Within r2SCAN+rVV10, the band of the rock of NH2 bonded to Si (4 modes per cell) at the reacting site before the step N-H* + HfCl4 → N-HfCl3* + HCl on NH2/H-terminated Si(100)-(2×1) (one of each per dimer, all NH2 on the same side of the dimer row) (A_cell = 1.2 nm²) is found to have an ω_harm (intensity-weighted mean) of 869 cm^-1 and a harmonic frequency with H replaced by D of 654 cm^-1.
The band of the O-H stretch of hydrogen-bonded OH bonded to Si (the lower in wavenumber of 2 such; one mode per cell) at the reacting site after the step O-H* + SiMe2(NMe2)2 → O-SiMe(NMe2)2* + CH4 on α-cristobalite SiO2(101) with 4.9 single silanols per nm² (1.6 nm² cell) was studied in PBEsol (remark: such values missed their lab check in r2SCAN+rVV10; the product may have lower forms), where its harmonic wavenumber equals 2208 cm^-1.